Simulation summary

According to DFT (r2SCAN), H in an interstitial position next to a Ba substitutional on Hf in monoclinic hafnium dioxide has a binding energy of the complex (Ba_Hf^2- + H_i^+ → (Ba_Hf-H_i)^-, energy cost of separating the pair) of 0.78 eV and a binding energy of the complex (Ba_Hf^2- + H_i^- → (Ba_Hf-H_i)^3-, energy cost of separating the pair) of 0.25 eV.